Simulation summary

compound  space group  functional  result
Li1 O8 Ru2 Tl1  R-3  DFT-r2SCAN  cell volume per atom 14.8 A^3/atom
Tl2SrSe2  R-3m  r²SCAN+rVV10  ΔHf -1.20 eV per atom
P1 Pt2 Sr1  P6_222  DFT-r2SCAN  L* 75; colour parameter a* 2; CIELAB b* 5; metric chroma C*ab 6
Cu3 F12 Hg1 Rb2  C2/m  DFT-r2SCAN  absolute value of the spin moment μS at the Cu site (SOC included) 1.04 μ_B; total spin magnetic moment with spin-orbit coupling 1.50 μB per formula unit
Ac1 Al1 S4 Sr1  P2_1/m  r²SCAN+rVV10  hole eff. mass (b direction) 0.26 m0; m* of holes at 4° from the a-axis 3.0 m0; m* of holes at 4° from the normal to (001) 26 m0
Ag1 Ga5  P4/mmm  DFT-r2SCAN  ΔHf 0.12 eV per atom
SbSe2  C2/m  r²SCAN+rVV10  shear modulus G 13.6 GPa; Young's modulus E 35.2 GPa; Poisson's coefficient ν 0.30; ρ_calc 5.64 g/cc; bulk modulus B 23.9 GPa; elastic anisotropy (universal index) 3.5
Mg11 Sr1  I4_1/amd  DFT-r2SCAN  reflectivity at 450 nm 85 %; reflectivity at 550 nm 84 %; reflectivity at 633 nm 84 %; reflectivity at 650 nm 84 %